compound & symmetry & system & functional & remark & result \\
\hline
monoclinic ZrO2 & P21/c & Pd on Zr's site, net spin 1 μB at charge -3 and 0 μB at charge -4 & HISS & it has rearranged away from the named sites; a lower electronic state was found; such values missed their lab check & lattice relaxation energy in charge state -3, starting from the relaxed structure of charge state -4 2.03 eV; lattice relaxation energy in charge state -4, starting from the relaxed structure of charge state -3 1.89 eV \\
magnesia & - & boron substitutional on magnesium, overall spin moment 1 μB when the defect charge is 0, 0 μB when it is -1 & r2SCAN meta-GGA & such values missed their lab check & lattice relaxation energy in charge state 0, starting from the relaxed structure of charge state -1 2.66 eV \\
hafnium dioxide & Pca21, orthorhombic & oxygen self-interstitial, N↑ − N↓ equivalent to 0 μB at q = +2 and 1 μB at q = +1, higher-lying local minimum at q = +2 & HSE06 hybrid DFT & one charge is never the lowest (negative U); from an extrapolated curve; such values missed their lab check & lattice relaxation energy in charge state +2, starting from the relaxed structure of charge state +1 1.52 eV \\
α-Al2O3 & R-3c & Hg on Al's site, net spin 1 μB at charge +2 and 2 μB at charge +1 & r2SCAN meta-GGA & one charge would lose its carrier to a band; from an extrapolated curve; such values missed their lab check & lattice relaxation energy in charge state +2, starting from the relaxed structure of charge state +1 0.65 eV; Huang–Rhys factor in charge state +2, starting from the geometry of charge state +1 11 \\
diamond cubic Si & Fd-3m & Pt on Si's site next to interstitial Li, net spin 1 μB at charge 0 and 2 μB at charge -1 & HISS & the spin is unsure; such values missed their lab check & lattice relaxation energy in charge state 0, starting from the relaxed structure of charge state -1 0.12 eV; Huang–Rhys factor in charge state 0, starting from the geometry of charge state -1 5.3; energy of the effective phonon mode at charge 0, 1D configuration coordinate for the 0/-1 transition 22 meV; lattice relaxation energy in charge state -1, starting from the relaxed structure of charge state 0 0.12 eV; Huang–Rhys factor in charge state -1, starting from the geometry of charge state 0 5.7; energy of the effective phonon mode at charge -1, 1D configuration coordinate for the 0/-1 transition 21 meV \\
zinc-blende InP & F-43m & Nb on In's site, net spin 1 μB at charge +1 and 2 μB at charge 0 & HSE06 hybrid DFT & such values missed their lab check & lattice relaxation energy in charge state +1, starting from the relaxed structure of charge state 0 0.14 eV; Huang–Rhys factor in charge state +1, starting from the geometry of charge state 0 6.0; energy of the effective phonon mode at charge +1, 1D configuration coordinate for the +1/0 transition 22 meV; lattice relaxation energy in charge state 0, starting from the relaxed structure of charge state +1 0.14 eV; Huang–Rhys factor in charge state 0, starting from the geometry of charge state +1 5.9; energy of the effective phonon mode at charge 0, 1D configuration coordinate for the +1/0 transition 22 meV \\
ZrSiO4 & I41/amd & Al on Si's site, net spin 1 μB at charge 0 and 0 μB at charge -1 & DD-r2SCAN & the same atoms are lower as another defect; such values missed their lab check & lattice relaxation energy in charge state 0, starting from the relaxed structure of charge state -1 1.13 eV; Huang–Rhys factor in charge state 0, starting from the geometry of charge state -1 26; energy of the effective phonon mode at charge 0, 1D configuration coordinate for the 0/-1 transition 37 meV; lattice relaxation energy in charge state -1, starting from the relaxed structure of charge state 0 1.49 eV; Huang–Rhys factor in charge state -1, starting from the geometry of charge state 0 31; energy of the effective phonon mode at charge -1, 1D configuration coordinate for the 0/-1 transition 42 meV \\
β-Si3N4 & P63/m & Al on Si's site next to a vacancy of N, on the N site with 3 Si neighbours at a mean 1.73 Å, net spin 0 μB at charge +2 and 1 μB at charge +1 & DD-r2SCAN & one charge is never the lowest (negative U); such values missed their lab check & lattice relaxation energy in charge state +2, starting from the relaxed structure of charge state +1 1.89 eV; Huang–Rhys factor in charge state +2, starting from the geometry of charge state +1 59; energy of the effective phonon mode at charge +2, 1D configuration coordinate for the +2/+1 transition 29 meV; lattice relaxation energy in charge state +1, starting from the relaxed structure of charge state +2 2.20 eV; Huang–Rhys factor in charge state +1, starting from the geometry of charge state +2 55; energy of the effective phonon mode at charge +1, 1D configuration coordinate for the +2/+1 transition 37 meV \\